DFT results

[r2SCAN] matlockite-type calcium fluorochloride: volumetric mass density = 3.05 g/cm³, energy relative to competing phases = -28 meV per atom, crystal binding energy relative to isolated atoms = 4.94 eV per atom
[PBEsol] Ba4Ta2O9 [P-3m1]: volumetric mass density = 7.05 g/cm³
[r2SCAN] Bi2ThO4Cl2 [No. 139]: volumetric mass density = 8.22 g/cm³, crystal binding energy relative to isolated atoms = 5.02 eV per atom
[r2SCAN] Cu2MgO3 [No. 59]: volumetric mass density = 5.54 g/cm³, energy relative to competing phases = 28 meV per atom, crystal binding energy relative to isolated atoms = 4.47 eV per atom
[r2SCAN] PdSb2 [Pa-3]: volumetric mass density = 8.36 g/cm³, crystal binding energy relative to isolated atoms = 3.39 eV per atom, electronic DOS g(E_F) = 0.301 per eV per atom; vs measured: density = 8.625 g/cm³ (pyrite, 298 K)
[r2SCAN+U+rVV10] manganese orthotellurate (Mn3TeO6) [No. 148]: volumetric mass density = 5.34 g/cm³; vs measured: density = 5.31 g/cm³ (Mg3TeO6 type, X-ray density)
[r2SCAN] vacancy-ordered double perovskite rubidium hexabromoplatinate: volumetric mass density = 4.82 g/cm³, energy relative to competing phases = -123 meV per atom, crystal binding energy relative to isolated atoms = 2.88 eV per atom
[r2SCAN+U] lithium tetrafluoroaurate (LiAuF4) [No. 70]: volumetric mass density = 5.63 g/cm³, energy relative to competing phases = 64 meV per atom